Calculated properties

cubic TaMoW₂ (F4̄3m); rev-vdW-DF2 (remark: without LO-TO splitting); top zone-centre optical mode 228 cm^-1
tetragonal PtNi₂ (I4/mmm); EAM (force field) (remark: without LO-TO splitting); top zone-centre optical mode 275 cm^-1
chalcopyrite AgInS2 (I-42d), -3% biaxial strain in the (110) plane; SevenNet-l3i5 (machine-learned potential) (remark: without LO-TO splitting); top zone-centre optical mode 307 cm^-1
orthorhombic BaTiTe₂H₂ (Pmm2), +1.5% biaxial strain in the (100) plane; GGA-PBE (remark: without LO-TO splitting); top zone-centre optical mode 1270 cm^-1